Computed values

According to HSEsol, an ultrathin sheet of HfSSe (+1.5% in-plane biaxial strain) has a theoretical minimum vertical band gap of 2.368 eV.
At the GW (G0W0@PBE) level, MgO (P = 9 GPa) shows a theoretical minimum vertical band gap of 7.957 eV. When MgO (Fm-3m) at ambient pressure is measured, the band gap is 8.0 eV (probably optical gap).
According to PBE, In₂Al₂O₃S₃ (space group R3) (P = 10 GPa) has a cell parameter a of 5.658 Å, a c-axis lattice parameter of 14.87 Å, a volumetric mass density of 5.168 g/cc, a mean nearest-neighbour distance of 2.118 Å, a shortest In–neighbor distance in the first coordination shell of 2.319 Å and a first-shell In bond distance (max.) of 2.679 Å.
According to PET-OMAD-S (machine-learned potential), AuCuSn₂ (space group P-3m1) has an elastic stiffness constant C44 of 36.16 GPa.